r2SCAN+rVV10 with HSE06 band edges predicts that Cu3TaSe4(100) on top of BaMoO4(001) has a valence band discontinuity ΔE_v (positive if higher in Cu3TaSe4) of 2.94 eV and a conduction band discontinuity ΔE_c (positive if higher in Cu3TaSe4) of -0.191 eV.